Q: What does PET-OMAD-S (machine-learned potential) give for PtSe2 (Pa-3) (remark: doubtful: it includes the strain energy of another functional's geometry)?
A: The ΔE relative to P21/c is 57.49 meV per atom.

Task: estimate the r2SCAN+D3(BJ) result for C6N4 (Pm-3m) (remark: doubtful: two programs disagree under rVV10).
Answer: ΔE relative to P21/c -271.8 meV per atom

Q: What does MACE-MPA-0 (machine-learned potential) give for AuS (C2/m) (remark: doubtful: it includes the strain energy of another functional's geometry)?
A: The ΔE relative to P21/c is -71.80 meV per atom.

Task: estimate the HSE06 result for La2ZnPtO6 (C2/m) (remark: doubtful: it includes the strain energy of another functional's geometry).
Answer: ΔE relative to P21/c 18.16 meV per atom

Q: What does r2SCAN give for Cl (C2/m) (remark: doubtful: it includes the strain energy of another functional's geometry)?
A: The ΔE relative to P21/c is 7.72 meV per atom.

Q: What does rev-vdW-DF2 give for 1T-SnSe2 (P-3m1)?
A: The ΔE relative to P21/c is -83.75 meV per atom.

Q: What does PBEsol give for tetragonal WO3 (P4/nmm)?
A: The ΔE relative to P21/c is 3.95 meV per atom.